1. Hg2GeSiP4 [I-4]: r2SCAN rms displacement at 298 K (P, c) 0.094 Å, rms displacement at 298 K (P, perpendicular to c) 0.089 Å
2. orthorhombic CaMgAg [Pnma, no. 62]: r2SCAN rms displacement at 298 K (Ag, a) 0.122 Å, rms displacement at 298 K (Ag, b) 0.118 Å, rms displacement at 298 K (Ag, c) 0.125 Å
3. Ca3SnH2 [Cmcm]: r2SCAN rms displacement at 298 K (Ca, a) 0.124 Å, rms displacement at 298 K (Ca, b) 0.131 Å, rms displacement at 298 K (Ca, c) 0.104 Å, rms displacement at 298 K (Sn, a) 0.119 Å, rms displacement at 298 K (Sn, b) 0.119 Å, rms displacement at 298 K (Sn, c) 0.088 Å
4. monoclinic Sc₂GeTe₄ [C2/m, no. 12]: r2SCAN+rVV10 rms displacement at 298 K (Sc, a) 0.117 Å, rms displacement at 298 K (Sc, b) 0.108 Å, rms displacement at 298 K (Sc, c) 0.105 Å, rms displacement at 298 K (Ge, a) 0.148 Å, rms displacement at 298 K (Ge, b) 0.137 Å, rms displacement at 298 K (Ge, c) 0.144 Å
5. tetragonal ordered CoGa₀.₂Al₀.₈ [P4/mmm, no. 123]: r2SCAN rms displacement at 298 K (Co, c) 0.058 Å, rms displacement at 298 K (Co, perpendicular to c) 0.059 Å, rms displacement at 298 K (Ga, c) 0.060 Å, rms displacement at 298 K (Ga, perpendicular to c) 0.061 Å, rms displacement at 298 K (Al, c) 0.061 Å, rms displacement at 298 K (Al, perpendicular to c) 0.062 Å
6. orthorhombic Ba₂(CO₃)F₂ [Pbcn, no. 60]: r2SCAN rms displacement at 298 K (Ba, a) 0.095 Å, rms displacement at 298 K (Ba, b) 0.088 Å, rms displacement at 298 K (Ba, c) 0.100 Å, rms displacement at 298 K (C, a) 0.101 Å, rms displacement at 298 K (C, b) 0.089 Å, rms displacement at 298 K (C, c) 0.102 Å
7. tetragonal BiCuOSe [P4/nmm, no. 129]: r2SCAN rms displacement at 298 K (Se, c) 0.104 Å, rms displacement at 298 K (Se, perpendicular to c) 0.103 Å
8. CaMnO3 [R-3]: r2SCAN+U rms displacement at 298 K (Ca, c) 0.082 Å, rms displacement at 298 K (Ca, perpendicular to c) 0.085 Å, rms displacement at 298 K (Mn, c) 0.062 Å, rms displacement at 298 K (Mn, perpendicular to c) 0.060 Å, rms displacement at 298 K (O, c) 0.082 Å, rms displacement at 298 K (O, perpendicular to c) 0.084 Å